First-principles data

Task: estimate the r2SCAN+rVV10 result for the reaction Mo(CO)6 → Mo(CO)5* + CO on wurtzite CoO(0001) with 5.7 bridging OH per nm² (a model of cobalt's native oxide) (1.40 nm² cell).
Answer: Mo-O distance at the transition state (a bond that the reaction forms) 2.70 Å, Mo-C distance at the transition state (a bond that the reaction breaks) 2.50 Å, lower bound on the transition state's imaginary frequency 67 cm-1 and zero-point correction to the transition-state energy (relative to the separated reactants) -0.02 eV

Q: What does optB88-vdW//r2SCAN+rVV10 give for the reaction aniline → NHPh* + H* (by N-H scission) on bare Ru(10-10) (0.92 nm² cell) (remark: r2SCAN+rVV10 missed its lab check on barriers; its electronic state is in doubt; r2SCAN+rVV10's magnetism here may be an artefact)?
A: The activation barrier (from the adsorbed state) is 0.89 eV and the transition-state energy (relative to the separated reactants) is -1.72 eV.

Q: What does a collision-limit estimate on ωB97M(2)//PBE0-D3(BJ) give for the gas-phase reaction Mn(acac)2 → Mn(acac) + acac (acac: acetylacetonato) (remark: not checked against measurements)?
A: The log10 of an upper bound on the high-pressure rate constant in s⁻¹ (200 °C) is -27.8, the log10 of an upper bound on the high-pressure rate constant in s⁻¹ (300 °C) is -19.3 and the log10 of an upper bound on the high-pressure rate constant in s⁻¹ (400 °C) is -13.4.

Task: estimate the a mean-field microkinetic model on RPBE//rev-vdW-DF2 (worse than guessing on published processes) result for Mo deposition on an Mo(110) substrate by thermal ALD with sequential exposures to MoBr4 and then HCHO (doses: 10 Pa for 2 s then 100 Pa for 10 s, with 5 s purges) (remark: this model missed its lab check; saturation is unsure, as dense layers rebuild the surface; no growth of Mo, with solid MoBr2 favoured; that may be false, as this functional puts deposition too far uphill).
Answer: net Mo growth per cycle (100 °C) 0.00 atoms/nm²

Q: What does PBEsol give for wurtzite GaN doped with 33.3% Lu on the cation sites ((0001) growth plane, 0% biaxial strain, disorder represented by a single quasi-random Ga32Lu16N48 supercell) (remark: the same calculation in r2SCAN+rVV10 missed its lab check)?
A: The optical permittivity perpendicular to c is 6.33 and the optical permittivity along c is 6.52.

Task: estimate the r2SCAN with HSE06 band edges result for Sb replacing Si in α-silicon nitride in P31c (Wyckoff position 6c, coordinated by 4 N at an average distance of 1.74 Å) (remark: an unsure finite-size correction; the carriers may be the host's own; a charge may not be stable; the host's gap may be too narrow; this method missed its lab check).
Answer: transition level above valence band (-2/-3) 5.64 eV and transition level below conduction band (-2/-3) 0.49 eV

Q: What does CCSD(T)//ωB97X-D3(BJ) give for the gas-phase dissociative electron attachment e⁻ + InHMe2 → InMe2 + H⁻ (remark: not checked against measurements)?
A: The thermochemical threshold energy at 0 K is 2.30 eV.

Q: What does LAK on r2SCAN geometries give for an In atom (neighbours O at 2.08, 2.12, 2.15, 2.20 and 2.23 Å; H at 2.22 Å; nearest metal Zn at 2.93 Å; 2.22 Å from the defect) at interstitial H (charge 0; as H on metal; nearest metals Zn at 1.7 Å, In at 2.2 Å, Zn at 2.3 Å, In at 2.6 Å and Zn at 2.9 Å) in amorphous InZnO_x (In/Zn = 1/1) (remark: a learned potential made the glass; the structure isn't a minimum in HSE06; the isotropic part lacks core polarization; this form is never the stable one in HSE06)?
A: The isotropic ¹¹⁵In hyperfine coupling is -142 MHz, the principal ¹¹⁵In hyperfine value (smallest in size) is -129 MHz, the principal ¹¹⁵In hyperfine value (middle in size) is -149 MHz and the principal ¹¹⁵In hyperfine value (largest in size) is -150 MHz.

Task: estimate the transition-state theory on HSE06//r2SCAN+rVV10 with r2SCAN+rVV10's prefactor result for an individual Rh atom on an uncovered GaN(10-10) substrate (remark: the same calculation in r2SCAN+rVV10 missed its lab check on barriers).
Answer: rate per path of hopping in the second easiest direction (25 °C) 0.00017 s⁻¹, rate per path of hopping in the second easiest direction (100 °C) 0.30 s⁻¹, rate per path of hopping in the second easiest direction (250 °C) 1500 s⁻¹ and rate per path of hopping in the second easiest direction (400 °C) 170000 s⁻¹

Task: estimate the transition-state theory on optB88-vdW//r2SCAN+rVV10 result for the reaction HfCl4 → HfCl3* + Cl* at a full inhibitor layer of trichloro(propyl)silane (bound by Si(nPr)Cl3 → SiC3H7* + 3 Cl*; 1.3 per nm²) on bare tungsten(110) (at a gas pressure of 10 Pa, in a 1.48 nm² simulation cell) (remark: not checked against measurements; from a constrained structure, not a true saddle; the inhibitors move aside, over an unknown barrier; with estimated vibrations).
Answer: log10 of the reverse rate constant in s⁻¹ (250 °C) 7.4 and log10 of the reaction probability per collision (250 °C) -0.3

Q: What does r2SCAN give for O on P's site next to Zn on Ga's site in zinc-blende GaP in F-43m (net spin 0 μB at charge 0 and 1 μB at charge -1) (remark: one charge is never the lowest (negative U); one vibration describes it poorly; such values missed their lab check)?
A: The Huang Rhys factor (charge 0, from the geometry of charge -1) is 32, the effective phonon energy (charge 0, along the 0/-1 configuration coordinate) is 20 meV, the Huang Rhys factor (charge -1, from the geometry of charge 0) is 4.9, the effective phonon energy (charge -1, along the 0/-1 configuration coordinate) is 16 meV and the emission width at 0 K (hole capture at charge -1) is 0.14 eV.

Task: estimate the RPBE//r2SCAN+rVV10 result for the etch step HCl(g) → Cl (on 2 Zn) + H (on 1 O) (HCl splitting its H-Cl bond, starting over In and O) on amorphous InGaZnO4 with an unpassivated surface (cell area 1.16 nm²) (remark: not checked against measurements; one patch of a glass that a learned potential made).
Answer: reaction energy (from the separated reactants to the product) -1.83 eV

Q: What does RPBE//rev-vdW-DF2 give for the reaction 2/3 Ru3(CO)12(g) + 9 SiH2Cl2(g) → Ru2Si3(s) + 6 SiHCl3(g) + 8 CO(g) + 6 H2(g) (remark: this method missed its lab check, putting depositions too far uphill)?
A: The electronic reaction energy is 2.48 eV, the reaction free energy with each gas at 1 bar (200 °C) is -4.33 eV, the reaction free energy with each gas at 1 bar (300 °C) is -5.59 eV and the reaction free energy with each gas at 1 bar (400 °C) is -6.86 eV.

Task: estimate the optB86b-vdW on r2SCAN geometries result for vacancy-assisted Co migration in diniobium nitride in P-31m (replacing niobium, paired with a vacancy on the Nb sublattice, rich limits from elemental solids or vacancy formation energy falling to zero, secondary compounds ignored) (remark: the same calculation in r2SCAN missed its lab check; a lower path may be missing; diffusion in real samples may be far faster).
Answer: activation energy of diffusion with equilibrium vacancies (Nb-rich) 5.35 eV and activation energy of diffusion with equilibrium vacancies (N-rich) 3.77 eV

Task: estimate the r2SCAN + harmonic transition-state theory result for an Si2=N• dangling bond near the Si3N4/Si(001) interface (0.1 Å into the Si from interface 2, total charge +1, reaction: N-H → bare N + H in a nearby bond) (remark: one path at one site in one model; a carrier stays in the bands, so the reacting atoms have another charge; only H's modes are counted; no tunnelling; not checked against measurements).
Answer: kinetic isotope effect on the forward rate, hydrogen over deuterium (at 125 °C) 3.8 and kinetic isotope effect on the forward rate, hydrogen over deuterium (at 400 °C) 2.4

Q: What does a mean-field microkinetic model on rev-vdW-DF2 (worse than guessing on published processes) give for thermal ALD of NbSi2 on Si-terminated NbSi2(10-12) from Nb(N(CH3)2)5, then SiH3CH3 (doses: 10 Pa for 2 s then 100 Pa for 10 s, with 5 s purges) (remark: this model missed its lab check; growth from the precursor alone may be false; the model has no sink for the precursor's carbon, so any that stays limits growth; saturation is unsure, as dense layers rebuild the surface; no growth of NbSi2, with solid C favoured; that may be false, as this functional puts deposition too far uphill)?
A: The net Nb growth per cycle (400 °C) is 0.00 atoms/nm² and the net Si growth per cycle (400 °C) is 0.00 atoms/nm².